Calculated properties

ωB97M-V/SMD//B3LYP-D4 with no outer waters predicts that the [Pd(OH)4]²⁻ anion in water (square-planar geometry, singlet state) has a WBI(Pd–OH) of 0.38.